First-principles data

Mg₅NbO₆ [C2/m] by PBEsol (remark: doubtful: a missing or small moment may come from starting with too little spin, or none) → density of states within about 0.4 eV of the Fermi level 0.566 states/eV per atom, shear modulus (Hill average) 87.82 GPa, Young's modulus (Hill average) 223.1 GPa
Si9C7 [P3m1], on the lattice of Ge9C7 by r²SCAN+rVV10 (remark: doubtful: a control may not isolate what it is meant to, or may not be quite as described) → mean distance to the nearest neighbour 1.914 Å, mean distance from the Si site to its first shell of neighbours 2.391 Å